Calculated properties

dissociation of adsorbed O₂ into 2 adsorbed O atoms on Ru(0001) at an O precoverage of 11.8 nm⁻², in-plane cell area 1.02 nm² | RPBE//rev-vdW-DF2 | activation barrier from the adsorbed reactant: 0.19 eV | reverse activation barrier from the separately adsorbed products: 2.75 eV